Calculated properties

* Na$_2$Ga$_2$GeS$_6$ in Fdd2, no. 43: r2SCAN computed lowest direct bandgap 3.25 eV [lab value: band gap = 3.29 eV (orthorhombic)]
* LaYO3 in Imma: r2SCAN computed lowest direct bandgap 4.34 eV
* Li$_2$PdP$_2$O$_7$ in Imma, no. 74: r2SCAN computed lowest direct bandgap 1.32 eV
* BaMnF$_6$ in R$\bar{3}$m, no. 166: r²SCAN+U computed lowest direct bandgap 3.70 eV
* SmZrF$_7$ in P2$_1$, no. 4: r2SCAN (remark: 4f levels left out) computed lowest direct bandgap 6.93 eV
* PaOBr$_3$ in C2/m, no. 12: r²SCAN+rVV10 computed lowest direct bandgap 2.06 eV, computed band gap including spin-orbit coupling 1.81 eV
* Ag2HgGeTe2S2 in C2: r²SCAN+rVV10 computed lowest direct bandgap 0.43 eV, computed band gap including spin-orbit coupling 0.30 eV
* KCr3O8 in C2/m: r²SCAN+U computed lowest direct bandgap 2.03 eV
* Ba$_3$AlHO$_4$ in Pnma, no. 62: r2SCAN computed lowest direct bandgap 4.58 eV
* SmOBr in P4/nmm: r²SCAN+rVV10 (remark: 4f levels left out) computed lowest direct bandgap 4.86 eV
* Ge$_4$TeSe$_3$ in Pmn2$_1$, no. 31: r²SCAN+rVV10 computed lowest direct bandgap 0.77 eV, computed band gap including spin-orbit coupling 0.62 eV
* Mg2ZnAs2 in P3m1: r2SCAN computed lowest direct bandgap 1.20 eV